crystal & space group & case & method & remark & result \\
\hline
hexagonal Ti$_{5}$Ge$_{3}$ & P6$_{3}$/mcm, No. 193 & tungsten on the titanium site (8-fold site), substituted fraction x = 1/20 & PET-MAD-S 1.6 (machine-learned potential) & - & energy of substitution 1.10 eV \\
Sr2AgZn & Amm2 & - & PET-OMAD-S (machine-learned potential) & without LO-TO splitting & ω$_{max}$(Γ) 137 cm-1 \\
tetragonal GaZrSe & P4/nmm, No. 129 & neutral gallium-on-zirconium antisite, 24-atom cell, chemical potentials of the pure elements & HSE06 & doubtful: it includes the strain energy of another functional's geometry & energy of formation 3.50 eV \\
tetragonal Hf$_{5}$Te$_{4}$ & I4/m, No. 87 & (110) facet, slab thickness = 7.5 Å & r²SCAN+rVV10 & - & surface energy γ 0.71 J/m2 \\
trigonal In$_{3}$Ni$_{2}$ & P-3m1, No. 164 & yttrium on the indium site (6-fold site), 11.1% Y doping & rev-vdW-DF2 & - & mean density of states in a window of roughly ±0.4 eV centred on E$_{F}$ 0.373 states/eV per atom \\
LaAu2GaSi & P4/nmm & (100) surface, 6.5 Å film & r2SCAN & - & workfunction 3.87 eV \\
monoclinic AuPt$_{3}$Hf$_{4}$ & Pm, No. 6 & - & r2SCAN & - & a-axis length 5.458 Å; b lattice parameter 4.371 Å; length of lattice vector c 6.356 Å \\
Ba2Sr2ZnHgBi4 & Cm & - & LDA & doubtful: it includes the strain energy of another functional's geometry & E$_{form}$ -0.79 eV per atom \\